Relaxed structures from a DFT study of Si on O's site in HfZrO4 (P-1)

They can include metastable forms and reference structures, such as a clean host or a free molecule. Learned potentials proposed many of the starting structures, and made any amorphous part.

A periodic cell (Hf24O95SiZr24, charge +5, atomic moments summing to 0.5 μB), relaxed in r2SCAN with forces of up to 0.11 eV/Å left:
144
Lattice="4.2063 -10.4216 -5.2528 -4.2767 -10.3946 5.2606 -6.9153 -0.0147 -10.4522" pbc="T T T"
Zr -3.665 -10.665 -14.185
O -2.507 -9.097 -13.036
O -4.339 -11.315 -12.272
O -4.318 -6.091 -12.263
Zr -1.019 -10.361 -11.983
Hf -3.15 -7.608 -11.575
Hf -3.207 -12.834 -11.544
O -4.894 -13.883 -11.253
O -4.841 -8.699 -11.273
O -6.771 -16.908 -10.557
O -6.718 -11.71 -10.563
O -1.603 -11.734 -10.571
O -6.688 -6.488 -10.556
O -6.685 -1.291 -10.56
O -1.95 -9.163 -10.405
O -3.868 -6.965 -9.671
O -3.898 -12.187 -9.628
Hf -5.949 -18.413 -9.465
Hf -5.632 -13.242 -9.364
Hf -5.606 -8.017 -9.388
Hf -0.522 -7.965 -9.37
Hf -5.625 -2.841 -9.381
O -3.878 -17.637 -9.186
Zr -2.723 -5.425 -8.963
Zr -7.916 -15.819 -8.918
Zr -2.665 -15.757 -8.86
Zr -7.829 -10.644 -8.938
Zr -2.726 -10.632 -8.945
O 0.644 -9.586 -8.873
Zr -7.815 -5.416 -8.897
O -4.463 -14.835 -8.698
O -4.44 -9.539 -8.665
O -4.438 -4.325 -8.637
O -6.31 -16.992 -7.955
O -6.261 -11.775 -7.958
O -1.125 -11.773 -7.984
O -1.121 -6.559 -7.98
O -6.231 -6.566 -7.924
O -6.218 -1.356 -7.94
O -1.603 -9.032 -7.766
O -6.749 -14.275 -7.732
O -1.629 -14.252 -7.749
O -6.752 -9.047 -7.742
O -6.735 -3.846 -7.705
O 1.645 -11.338 -7.175
O -8.545 -11.274 -6.979
O -3.406 -11.251 -7.016
O -3.423 -6.052 -7.016
O -3.339 -16.432 -6.944
O -8.524 -6.09 -6.892
Zr -5.151 -10.202 -6.765
Zr -0.066 -10.206 -6.801
Zr -5.18 -15.409 -6.738
Zr -5.149 -4.98 -6.738
O -4.066 -18.861 -6.466
Hf -7.362 -7.672 -6.353
Hf -7.404 -12.846 -6.338
Hf -2.259 -12.78 -6.298
Hf -2.244 -7.576 -6.33
Hf -2.044 -17.803 -6.109
O -3.976 -13.875 -6.052
O 1.108 -8.674 -6.125
O -9.127 -13.882 -6.004
O -9.142 -8.616 -5.954
O -3.991 -8.63 -6.036
O -3.94 -3.398 -5.982
O -5.806 -11.752 -5.365
O -0.685 -6.463 -5.354
O -5.825 -16.906 -5.336
O -0.699 -11.645 -5.35
O -5.949 -6.499 -5.268
O -0.586 -16.771 -5.234
O -6.301 -14.356 -5.123
O -1.169 -14.28 -5.116
O -6.312 -9.198 -5.135
O -1.209 -9.111 -5.125
O -6.248 -3.93 -5.084
O -1.164 -3.892 -5.132
O 2.09 -12.122 -4.478
O 2.13 -6.978 -4.458
O -3.005 -17.359 -4.389
O -8.142 -12.187 -4.395
O -3.025 -12.116 -4.414
O -3.019 -6.889 -4.435
Hf -4.699 -13.255 -4.164
Hf 0.39 -8.017 -4.161
Hf -4.699 -7.946 -4.195
Hf 0.395 -13.202 -4.14
Hf -4.757 -2.826 -4.119
Zr -6.871 -10.815 -3.799
Zr -1.836 -10.596 -3.719
Zr -1.779 -5.399 -3.707
Zr -1.797 -15.746 -3.637
O -8.669 -9.561 -3.453
O 1.549 -9.535 -3.455
O -3.562 -14.738 -3.423
O 1.568 -14.734 -3.414
O -3.714 -9.511 -3.356
O -3.467 -4.199 -3.398
Si -7.81 -8.342 -2.784
O -0.256 -16.975 -2.682
O -5.352 -11.739 -2.724
O -0.291 -11.747 -2.737
O -0.213 -6.556 -2.743
O -6.232 -8.796 -2.624
O -5.237 -6.505 -2.644
O -0.784 -19.467 -2.544
O -5.876 -14.233 -2.507
O -0.741 -14.246 -2.489
O -0.759 -9.04 -2.508
O -0.702 -3.827 -2.504
O -2.573 -16.438 -1.774
O -2.492 -6.04 -1.779
O -7.66 -11.232 -1.74
O -2.547 -11.241 -1.74
Zr -4.3 -15.359 -1.491
Zr 0.858 -15.393 -1.515
Zr -4.193 -10.203 -1.462
Zr 0.84 -10.179 -1.528
Zr 0.861 -4.985 -1.517
Zr -4.168 -4.899 -1.499
Hf -1.469 -17.99 -1.125
Hf -6.494 -12.826 -1.123
Hf -1.367 -12.803 -1.059
Hf -1.337 -7.575 -1.082
Hf -1.33 -2.367 -1.106
O -3.129 -13.82 -0.799
O -3.075 -8.629 -0.773
O -3.033 -3.42 -0.764
O -5.101 -11.646 -0.044
O -0.407 -19.564 0.055
O -0.298 -14.332 0.113
O -0.259 -9.127 0.1
O -5.379 -9.043 0.075
O -0.264 -3.919 0.122
O -2.148 -12.116 0.822
O -2.058 -6.94 0.865
Hf -3.855 -13.199 1.121
Hf -3.748 -7.984 1.158
Zr -6.032 -10.518 1.563
O -2.698 -14.714 1.809
O -2.641 -9.519 1.84
O -4.465 -11.721 2.531
Zr -3.363 -10.2 3.723

A periodic cell (Hf24O95SiZr24, charge -4), relaxed in r2SCAN with forces of up to 0.25 eV/Å left:
144
Lattice="4.2063 -10.4216 -5.2528 -4.2767 -10.3946 5.2606 -6.9153 -0.0147 -10.4522" pbc="T T T"
Zr -3.525 -10.654 -14.189
O -2.649 -9.018 -13.005
O -4.307 -11.324 -12.266
O -4.359 -6.099 -12.256
Zr -0.823 -10.061 -12.233
Hf -3.136 -7.595 -11.559
Hf -3.101 -12.799 -11.549
O -4.862 -8.682 -11.262
O -4.829 -13.906 -11.228
O -6.712 -11.695 -10.563
O -1.577 -11.733 -10.566
O -6.702 -6.531 -10.608
O -6.684 -1.361 -10.571
O -2.041 -9.114 -10.395
O -4.415 -16.702 -10.036
O -3.92 -12.106 -9.682
O -3.872 -6.955 -9.663
Hf -5.943 -18.373 -9.441
Hf -0.462 -8.067 -9.376
Hf -5.584 -2.856 -9.358
Hf -5.606 -13.222 -9.34
Hf -5.608 -8.028 -9.343
Zr -2.662 -10.645 -8.999
Zr -7.78 -5.505 -8.953
Zr -2.842 -15.968 -8.922
Zr -7.919 -15.814 -8.932
Zr -7.852 -10.608 -8.912
Zr -2.693 -5.455 -8.93
O -4.412 -9.53 -8.673
O 0.719 -9.543 -8.592
O -4.378 -4.316 -8.638
O -4.412 -14.597 -8.518
O -6.094 -6.471 -8.084
O -1.104 -11.777 -7.974
O -6.268 -11.75 -7.957
O -1.107 -6.576 -7.961
O -6.373 -16.891 -7.947
O -6.199 -1.404 -7.938
O -1.614 -14.258 -7.724
O -6.796 -14.236 -7.695
O -1.611 -9.078 -7.748
O -6.753 -9.022 -7.689
O -6.719 -3.867 -7.715
O -8.478 -6.238 -7.175
O -3.4 -11.321 -7.058
O 1.689 -11.327 -7.034
O -8.559 -11.25 -6.966
O -3.412 -6.108 -7.016
O -3.424 -16.398 -6.921
Zr -5.126 -10.202 -6.779
Zr -5.194 -15.369 -6.717
Zr -0.041 -10.222 -6.742
Zr -5.193 -5.05 -6.733
Hf -2.317 -18.062 -6.37
Hf -7.408 -12.792 -6.303
Hf -2.249 -12.821 -6.321
Hf -2.241 -7.614 -6.317
O 1.089 -8.661 -6.058
O -9.374 -8.552 -6.12
O -9.117 -13.895 -6.014
O -3.957 -13.888 -5.976
O -3.913 -8.696 -6.038
Hf -7.548 -7.734 -5.97
O -3.939 -3.522 -6.017
O -3.86 -19.249 -5.795
O -5.77 -11.78 -5.378
O -5.816 -16.909 -5.328
O -0.673 -11.734 -5.342
O -5.859 -6.556 -5.338
O -0.687 -6.491 -5.348
O -6.13 -9.28 -5.163
O -6.3 -14.363 -5.083
O -1.157 -14.365 -5.093
O -1.164 -9.168 -5.113
O -6.27 -3.978 -5.091
O -1.128 -3.937 -5.117
O -3.033 -17.347 -4.411
O -8.145 -12.184 -4.428
O -2.997 -12.166 -4.421
O 2.138 -12.192 -4.426
O -3.005 -6.95 -4.425
O 2.076 -6.949 -4.427
O -3.002 -1.737 -4.448
Hf -4.704 -13.26 -4.125
Hf 0.446 -13.294 -4.108
Hf 0.415 -8.058 -4.14
Hf -4.722 -8.045 -4.109
Hf -4.73 -2.844 -4.146
Zr -1.81 -15.869 -3.711
Zr -6.834 -10.777 -3.691
Zr -1.782 -10.678 -3.703
Zr -1.814 -5.443 -3.712
O 1.57 -9.571 -3.451
O 1.625 -14.771 -3.389
O -3.537 -14.733 -3.394
O -3.453 -9.556 -3.44
O -3.502 -4.307 -3.411
Si -7.915 -8.456 -3.34
O -0.255 -17.008 -2.755
O -5.264 -11.826 -2.671
O -0.184 -11.822 -2.723
O -0.233 -6.579 -2.747
O -5.262 -6.525 -2.717
O -0.802 -19.487 -2.531
O -5.871 -14.279 -2.466
O -0.705 -9.084 -2.488
O -0.722 -3.86 -2.5
O -0.679 -14.321 -2.448
O -5.591 -9.109 -2.421
O -7.687 -11.362 -1.87
O -2.605 -16.509 -1.818
O -2.472 -11.351 -1.791
O -2.525 -6.103 -1.81
Zr -4.291 -15.392 -1.496
Zr -4.182 -10.231 -1.47
Zr 0.902 -10.201 -1.524
Zr -4.285 -5.014 -1.519
Zr 0.858 -4.987 -1.522
Zr 1.032 -15.497 -1.447
Hf -1.456 -18.026 -1.139
Hf -1.304 -12.854 -1.068
Hf -6.525 -12.814 -1.051
Hf -1.35 -7.606 -1.102
Hf -1.358 -2.411 -1.067
O -3.058 -13.904 -0.766
O -3.017 -8.717 -0.78
O -3.038 -3.519 -0.759
O -0.032 -16.842 -0.179
O -4.934 -11.714 -0.078
O -4.91 -6.51 -0.108
O -0.557 -19.56 0.031
O -0.256 -9.132 0.131
O -0.229 -3.952 0.106
O -0.237 -14.315 0.173
O -5.352 -9.157 0.152
O -2.117 -12.15 0.838
O -2.118 -6.94 0.751
Hf -3.85 -13.205 1.106
Hf -3.826 -8.035 1.103
Zr -6.072 -10.625 1.543
O -2.708 -14.713 1.83
O -2.68 -9.557 1.807
O -4.496 -11.771 2.524
Zr -3.44 -10.198 3.769

A periodic cell (Hf24O95SiZr24, charge -3, atomic moments summing to 0.7 μB), relaxed in r2SCAN with forces of up to 0.21 eV/Å left:
144
Lattice="4.2063 -10.4216 -5.2528 -4.2767 -10.3946 5.2606 -6.9153 -0.0147 -10.4522" pbc="T T T"
Zr -3.588 -10.668 -14.184
O -2.597 -9.034 -13.031
O -4.315 -11.316 -12.262
Zr -0.822 -10.077 -12.158
O -4.356 -6.088 -12.249
Hf -3.14 -7.592 -11.559
Hf -3.106 -12.794 -11.547
O -4.856 -8.68 -11.268
O -4.828 -13.899 -11.227
O -6.713 -11.689 -10.559
O -1.573 -11.715 -10.578
O -6.701 -6.517 -10.603
O -6.693 -1.322 -10.571
O -2.037 -9.11 -10.399
O -4.425 -16.689 -10.052
O -3.914 -12.104 -9.679
O -3.872 -6.949 -9.669
Hf -5.951 -18.318 -9.426
Hf -0.464 -8.056 -9.364
Hf -5.582 -2.836 -9.356
Hf -5.606 -13.217 -9.337
Hf -5.607 -8.018 -9.343
Zr -2.667 -10.639 -8.989
Zr -7.781 -5.495 -8.954
Zr -2.851 -15.957 -8.921
Zr -7.929 -15.795 -8.927
Zr -7.85 -10.608 -8.916
Zr -2.696 -5.445 -8.93
O -4.414 -9.523 -8.672
O 0.721 -9.525 -8.573
O -4.378 -4.295 -8.634
O -4.415 -14.595 -8.516
O -6.099 -6.466 -8.073
O -1.107 -11.773 -7.975
O -6.268 -11.741 -7.954
O -1.111 -6.569 -7.958
O -6.21 -1.366 -7.959
O -6.378 -16.882 -7.944
O -1.618 -14.257 -7.724
O -6.796 -14.225 -7.69
O -1.612 -9.071 -7.746
O -6.756 -9.012 -7.688
O -6.716 -3.849 -7.711
O -8.491 -6.258 -7.188
O -3.402 -11.316 -7.056
O -8.575 -11.256 -6.989
O 1.69 -11.323 -7.028
O -3.419 -6.101 -7.017
O -3.427 -16.394 -6.919
Zr -5.125 -10.197 -6.777
Zr -5.193 -15.359 -6.707
Zr -0.044 -10.219 -6.736
Zr -5.192 -5.04 -6.731
Hf -2.321 -18.061 -6.365
Hf -7.406 -12.777 -6.302
Hf -2.25 -12.818 -6.319
Hf -2.244 -7.607 -6.317
O -9.349 -8.598 -6.075
O -9.113 -13.879 -6
O -3.958 -13.884 -5.972
O -3.915 -8.688 -6.037
O 1.11 -8.676 -6.036
Hf -7.538 -7.729 -6
O -3.942 -3.517 -6.012
O -3.847 -19.274 -5.77
O -5.771 -11.775 -5.37
O -5.821 -16.906 -5.33
O -0.674 -11.734 -5.339
O -5.878 -6.556 -5.327
O -0.683 -6.492 -5.343
O -6.127 -9.278 -5.163
O -6.304 -14.352 -5.078
O -1.162 -14.365 -5.093
O -1.162 -9.162 -5.114
O -6.274 -3.97 -5.089
O -1.129 -3.934 -5.116
O -3.039 -17.343 -4.413
O -2.996 -12.162 -4.418
O 2.125 -12.192 -4.421
O -8.162 -12.125 -4.431
O 2.086 -6.952 -4.416
O -3.006 -6.944 -4.425
O -3.007 -1.73 -4.446
Hf -4.699 -13.258 -4.119
Hf 0.429 -13.299 -4.104
Hf -4.715 -8.046 -4.108
Hf 0.406 -8.046 -4.136
Hf -4.731 -2.844 -4.141
Zr -1.812 -15.871 -3.708
Zr -6.814 -10.768 -3.685
Zr -1.784 -10.674 -3.703
Zr -1.816 -5.436 -3.709
O 1.626 -14.765 -3.385
O -3.534 -14.733 -3.387
O 1.563 -9.571 -3.447
O -3.452 -9.549 -3.436
O -3.506 -4.303 -3.408
Si -7.928 -8.445 -3.322
O -0.255 -17.008 -2.751
O -5.264 -11.823 -2.668
O -0.185 -11.817 -2.719
O -0.231 -6.568 -2.743
O -5.279 -6.532 -2.717
O -0.8 -19.481 -2.518
O -5.87 -14.276 -2.462
O -0.704 -9.074 -2.487
O -0.725 -3.85 -2.497
O -0.681 -14.319 -2.448
O -5.598 -9.117 -2.419
O -7.687 -11.356 -1.861
O -2.606 -16.52 -1.813
O -2.473 -11.346 -1.791
O -2.53 -6.097 -1.813
Zr -4.291 -15.39 -1.493
Zr -4.179 -10.227 -1.464
Zr 0.884 -10.194 -1.513
Zr -4.289 -5.013 -1.519
Zr 0.859 -4.973 -1.514
Zr 1.036 -15.491 -1.447
Hf -1.46 -18.023 -1.13
Hf -1.307 -12.851 -1.068
Hf -1.351 -7.594 -1.102
Hf -1.365 -2.411 -1.069
Hf -6.524 -12.814 -1.048
O -3.057 -13.906 -0.762
O -3.018 -8.707 -0.782
O -3.042 -3.517 -0.756
O -0.029 -16.838 -0.178
O -4.938 -11.711 -0.078
O -4.913 -6.509 -0.107
O -0.49 -19.57 0.064
O -0.253 -9.123 0.13
O -0.227 -3.931 0.112
O -0.235 -14.31 0.174
O -5.351 -9.152 0.158
O -2.121 -6.929 0.745
O -2.122 -12.139 0.83
Hf -3.853 -13.197 1.103
Hf -3.828 -8.021 1.096
Zr -6.084 -10.619 1.541
O -2.709 -14.701 1.839
O -2.682 -9.545 1.804
O -4.501 -11.76 2.517
Zr -3.45 -10.199 3.73

A periodic cell (Hf12O47SiZr12, charge +6), relaxed in r2SCAN with forces of up to 0.38 eV/Å left:
72
Lattice="-6.0065 5.1987 -5.2178 -6.0416 -5.2094 -5.2139 -3.3502 0.0228 10.493" pbc="T T T"
O -8.501 -0.922 -7.071
Zr -10.267 0.17 -6.746
Hf -7.373 2.815 -6.335
Hf -7.386 -2.382 -6.215
O -9.027 1.675 -6.082
O -10.935 -1.271 -5.339
O -6.305 -3.915 -5.137
O -11.349 1.27 -5.148
O -6.179 1.341 -5.108
O -8.118 3.523 -4.526
O -8.115 -1.698 -4.403
Hf -9.781 2.401 -4.201
Hf -9.84 -2.797 -4.129
Hf -4.956 -2.824 -4.063
Zr -6.898 -0.151 -3.696
Zr -11.998 -0.12 -3.721
O -8.595 0.933 -3.397
O -10.526 -1.315 -2.671
O -5.327 -1.348 -2.715
O -5.317 3.878 -2.728
O -10.908 1.388 -2.584
O -5.821 -3.857 -2.514
O -5.791 1.389 -2.489
O -2.596 -1.013 -2.064
O -7.591 -0.836 -1.759
O -7.658 4.277 -1.783
O -12.658 -0.496 -1.455
Zr -9.296 0.188 -1.541
Zr -4.236 0.226 -1.532
Hf -6.425 -2.361 -1.057
Hf -6.46 2.8 -1.061
Hf -11.456 -2.384 -1.048
O -8.109 -3.478 -0.762
O -3.013 1.691 -0.783
O -8.333 1.808 -0.696
O -4.854 -1.244 -0.123
O -9.884 -1.304 0.008
Si -12.447 0.347 0.023
O -10.871 1.016 0.015
O -5.381 1.303 0.116
O -12.337 -1.267 0.743
O -7.097 -1.764 0.889
O -7.154 3.472 0.949
Hf -8.806 -2.792 1.079
Hf -8.807 2.461 1.182
Zr -5.977 -0.157 1.514
Zr -0.942 -0.244 1.53
O -12.861 0.938 1.624
Zr -10.739 -0.292 1.844
O -7.777 -4.357 1.865
O -7.764 0.833 1.868
O -2.594 0.938 1.852
O -4.38 -1.317 2.489
O -9.531 3.921 2.557
O -10.165 -3.81 2.71
O -9.367 -1.435 2.701
O -4.902 1.395 2.729
O -9.996 1.391 2.766
Zr -8.716 -4.979 3.631
O -6.636 -0.819 3.636
Zr -3.295 0.275 3.692
Hf -5.437 -2.353 3.936
Zr -8.307 0.307 3.865
O -7.206 1.952 4.447
O -7.223 -3.445 4.599
O -9.112 4.007 5.146
O -9.079 -1.24 5.233
O -4.296 -1.405 5.302
O -4.425 1.335 5.304
Hf -8.053 2.499 6.339
Zr -5.102 -0.024 6.783
O -6.868 0.933 6.944

A periodic cell (Hf12O47SiZr12, charge +6), relaxed in HSE06 with forces of up to 0.12 eV/Å left:
72
Lattice="-6.0065 5.1987 -5.2178 -6.0416 -5.2094 -5.2139 -3.3502 0.0228 10.493" pbc="T T T"
O -8.521 -0.908 -6.927
Zr -10.316 -0.011 -6.644
O -9.107 1.911 -6.406
Hf -7.077 2.956 -6.054
O -10.92 -1.389 -5.226
O -6.418 -3.971 -5.103
O -6.178 -1.354 -5.145
O -11.259 1.184 -5.083
O -6.2 1.281 -5.081
O -8.067 3.406 -4.334
Hf -5.019 -2.824 -4.149
Hf -9.847 2.394 -4.055
Zr -12.021 -0.268 -3.623
Zr -6.827 -0.055 -3.526
O -8.664 0.739 -3.534
O -10.471 -1.458 -2.668
O -5.3 -1.367 -2.638
O -5.322 3.811 -2.597
O -5.817 -3.921 -2.494
O -10.892 1.285 -2.442
O -5.762 1.297 -2.425
O -7.712 -1.074 -1.946
O -12.687 -0.86 -1.657
O -7.687 4.239 -1.74
O -2.352 -0.823 -1.641
Zr -9.363 0.094 -1.5
Zr -4.15 0.125 -1.409
Zr -14.38 0.205 -1.427
Hf -6.444 -2.451 -1.037
Hf -6.496 2.755 -1.008
O -8.179 1.615 -0.753
O -8.115 -3.614 -0.692
O -3.064 1.788 -0.631
O -9.977 -1.373 -0.072
O -4.87 -1.337 -0.031
O -10.512 1.148 0.157
O -5.433 1.149 0.209
O -7.217 -1.736 0.816
O -7.196 3.417 0.877
O -12.251 -1.855 0.954
Hf -8.864 -2.896 1.113
Hf -8.902 2.38 1.111
Hf -4.012 2.216 1.206
Zr -11.033 -0.425 1.509
Zr -6.095 -0.298 1.631
Zr -0.94 -0.224 1.658
O -7.653 -4.315 1.945
O -12.861 0.794 1.86
O -2.62 0.928 1.928
O -7.909 0.803 1.996
Si -12.006 2.008 2.519
O -9.55 -1.379 2.59
O -4.522 -1.424 2.581
O -10.016 -3.895 2.744
O -10.426 1.549 2.678
O -9.429 3.857 2.66
O -5.001 1.238 2.806
O -6.781 -0.931 3.684
Zr -8.41 0.144 3.846
Zr -3.364 0.165 3.8
Hf -10.735 -2.523 4.066
Hf -5.542 -2.551 4.199
Hf -5.559 2.731 4.205
O -7.3 1.72 4.534
O -7.375 -3.38 4.597
O -4.127 -1.362 5.246
O -4.431 1.203 5.398
O -8.977 4.015 5.353
Hf -7.937 2.361 6.46
O -6.264 -2.046 6.609
Zr -5.034 -0.191 6.895
O -6.81 0.782 7.153

A periodic cell (Hf12O47SiZr12, charge +5, net moment 1 μB), relaxed in HSE06 with forces of up to 0.11 eV/Å left:
72
Lattice="-6.0065 5.1987 -5.2178 -6.0416 -5.2094 -5.2139 -3.3502 0.0228 10.493" pbc="T T T"
O -8.522 -0.881 -6.939
Zr -10.328 -0.005 -6.635
O -9.118 1.898 -6.404
Hf -7.418 -2.493 -6.342
Hf -7.083 2.949 -6.05
O -10.933 -1.38 -5.231
O -6.402 -3.988 -5.09
O -11.267 1.187 -5.071
O -6.226 1.263 -5.088
O -8.07 3.4 -4.333
Hf -5.011 -2.843 -4.154
Hf -9.854 2.398 -4.047
Zr -12.023 -0.279 -3.619
Zr -6.901 -0.161 -3.593
O -8.677 0.768 -3.506
O -10.462 -1.433 -2.666
O -5.344 -1.409 -2.656
O -5.308 3.784 -2.593
O -5.818 -3.944 -2.472
O -10.914 1.304 -2.437
O -5.795 1.261 -2.448
O -7.683 -0.991 -1.84
O -12.696 -0.865 -1.658
O -2.379 -0.866 -1.663
O -7.668 4.239 -1.722
Zr -9.37 0.113 -1.486
Zr -4.194 0.121 -1.434
Zr -14.398 0.212 -1.426
Hf -6.457 -2.447 -1.027
Hf -6.479 2.723 -1.009
O -8.133 -3.586 -0.694
O -8.197 1.645 -0.744
O -3.096 1.736 -0.729
O -9.987 -1.373 -0.065
O -4.878 -1.334 -0.036
O -10.516 1.149 0.162
O -5.4 1.172 0.202
O -7.196 -1.75 0.86
O -7.195 3.415 0.883
O -12.269 -1.865 0.957
Hf -8.872 -2.882 1.14
Hf -8.899 2.383 1.117
Hf -3.888 2.272 1.174
Zr -11.052 -0.432 1.512
Zr -6.067 -0.265 1.62
Zr -0.927 -0.244 1.669
O -7.678 -4.332 1.936
O -12.867 0.805 1.861
O -2.609 0.879 1.916
O -7.894 0.805 1.977
Si -12.009 2.022 2.522
O -9.561 -1.366 2.589
O -4.501 -1.409 2.582
O -10.431 1.557 2.678
O -9.429 3.859 2.67
O -10.039 -3.881 2.78
O -4.959 1.265 2.8
O -6.746 -0.913 3.671
Zr -8.396 0.133 3.846
Zr -3.356 0.169 3.801
Hf -5.542 -2.536 4.204
Hf -5.555 2.731 4.197
O -7.307 1.723 4.524
O -7.359 -3.392 4.584
O -4.122 -1.351 5.254
O -9.346 -1.3 5.273
O -4.431 1.21 5.409
O -8.981 4.002 5.354
Hf -7.959 2.325 6.462
O -6.262 -2.049 6.592
Zr -5.031 -0.178 6.909
O -6.834 0.741 7.115

A periodic cell (Hf12O47SiZr12, charge -3, net moment 1 μB), relaxed in HSE06:
72
Lattice="-6.0065 5.1987 -5.2178 -6.0416 -5.2094 -5.2139 -3.3502 0.0228 10.493" pbc="T T T"
O -8.596 -0.968 -7.143
Zr -10.164 0.36 -6.89
Hf -7.424 -2.441 -6.353
Hf -7.362 2.708 -6.335
O -8.899 1.495 -5.722
O -10.946 -1.254 -5.281
O -6.462 -3.978 -5.155
O -11.384 1.31 -5.097
O -6.173 1.276 -5
O -8.172 -1.682 -4.411
O -8.09 3.47 -4.425
Hf -4.982 -2.719 -4.195
Hf -9.85 -2.802 -4.086
Hf -9.824 2.39 -4.071
Zr -12.026 -0.194 -3.671
Zr -6.989 -0.159 -3.703
O -8.614 0.974 -3.242
O -10.476 -1.31 -2.682
O -5.448 -1.251 -2.748
O -5.333 3.884 -2.711
O -5.923 -3.823 -2.537
O -10.976 1.394 -2.405
O -5.827 1.392 -2.435
O -7.703 -0.906 -1.796
O -7.66 4.298 -1.78
O -12.77 -0.851 -1.742
O -2.5 -0.793 -1.699
Zr -14.576 0.165 -1.476
Zr -9.35 0.237 -1.457
Zr -4.255 0.253 -1.493
Hf -6.508 -2.397 -1.092
Hf -6.439 2.86 -1.027
O -8.191 -3.545 -0.775
O -8.108 1.706 -0.687
O -3.103 1.765 -0.749
O -4.902 -1.31 -0.166
O -9.979 -1.37 -0.099
O -5.346 1.258 0.147
O -10.338 1.123 0.15
O -12.345 -1.668 0.811
O -7.243 -1.745 0.761
O -7.2 3.486 0.882
Hf -8.941 -2.913 1.108
Hf -8.892 2.338 1.212
Zr -5.989 -0.292 1.497
Zr -0.919 -0.239 1.515
Zr -10.997 -0.357 1.599
O -7.754 -4.358 1.839
O -2.602 0.92 1.846
O -7.606 0.864 1.885
Si -12.118 1.97 1.948
O -4.298 -1.225 2.384
O -9.486 -1.445 2.559
O -9.497 3.863 2.559
O -10.112 -3.897 2.736
O -4.916 1.378 2.765
O -9.734 1.227 2.925
O -6.648 -1.062 3.27
Zr -3.403 0.168 3.721
Zr -8.224 0.104 3.861
Hf -5.548 2.838 4.17
O -7.549 -3.405 4.404
Hf -5.742 -2.518 4.495
O -7.215 1.722 4.522
O -9.347 -1.22 5.1
O -4.074 -1.351 5.16
O -9.117 3.92 5.158
O -4.476 1.203 5.368
O -6.828 -1.042 5.662
Hf -8.022 2.433 6.405
Zr -5.253 -0.336 6.812
O -6.806 1.033 7.214

A periodic cell (Hf12O47SiZr12, charge -4), relaxed in HSE06 with forces of up to 0.11 eV/Å left:
72
Lattice="-6.0065 5.1987 -5.2178 -6.0416 -5.2094 -5.2139 -3.3502 0.0228 10.493" pbc="T T T"
O -8.607 -0.965 -7.162
Zr -10.162 0.389 -6.979
Hf -7.425 -2.437 -6.359
Hf -7.359 2.716 -6.329
O -8.918 1.527 -5.747
O -10.961 -1.261 -5.262
O -6.526 -3.971 -5.192
O -11.391 1.32 -5.08
O -6.175 1.256 -4.999
O -8.183 -1.676 -4.42
O -8.07 3.47 -4.419
Hf -4.971 -2.777 -4.21
Hf -9.85 -2.805 -4.091
Hf -9.809 2.392 -4.074
Zr -12.022 -0.187 -3.669
Zr -6.977 -0.183 -3.7
O -8.61 0.961 -3.254
O -10.473 -1.312 -2.68
O -5.443 -1.264 -2.744
O -5.329 3.848 -2.684
O -5.98 -3.804 -2.504
O -10.965 1.395 -2.401
O -5.836 1.377 -2.431
O -7.707 -0.908 -1.793
O -7.646 4.303 -1.774
O -12.752 -0.835 -1.716
O -2.503 -0.8 -1.699
Zr -9.352 0.242 -1.459
Zr -4.261 0.246 -1.497
Zr -14.563 0.175 -1.435
Hf -6.505 -2.393 -1.079
Hf -6.437 2.861 -1.019
O -8.196 -3.537 -0.765
O -3.124 1.777 -0.765
O -8.114 1.708 -0.688
O -4.901 -1.306 -0.159
O -9.98 -1.366 -0.103
O -5.352 1.251 0.148
O -10.346 1.13 0.154
O -12.33 -1.727 0.813
O -7.249 -1.74 0.777
O -7.205 3.487 0.895
Hf -8.945 -2.919 1.115
Hf -8.905 2.35 1.218
Zr -5.989 -0.29 1.506
Zr -0.856 -0.219 1.513
Zr -11.018 -0.361 1.591
O -7.754 -4.36 1.844
O -2.593 0.928 1.841
O -7.614 0.863 1.879
Si -12.097 1.969 1.927
O -4.288 -1.218 2.374
O -9.49 -1.437 2.557
O -9.478 3.876 2.576
O -10.118 -3.892 2.727
O -4.916 1.378 2.758
O -9.731 1.239 2.928
O -6.632 -1.033 3.289
Zr -3.385 0.17 3.706
Zr -8.237 0.099 3.858
Hf -5.546 2.828 4.169
O -7.569 -3.354 4.355
Hf -5.747 -2.512 4.531
O -7.22 1.713 4.513
O -9.351 -1.229 5.1
O -4.048 -1.337 5.151
O -9.114 3.884 5.158
O -4.473 1.202 5.358
O -6.816 -1.053 5.683
Hf -8.025 2.418 6.407
Zr -5.234 -0.339 6.818
O -6.814 1.016 7.213
